Simulation summary

a single Os adatom on monolayer MoSe2 / r2SCAN+rVV10 (remark: the adatom is metastable, as it's lower once it enters or rearranges the surface) / distance to the nearest Se atom (at its lowest site): 2.33 Å / height above the clean surface's outermost atom (at its lowest site): 1.11 Å / Bader charge (at its lowest site): 0.13 e / magnitude of its Hirshfeld spin moment (at its lowest site): 1.18 μB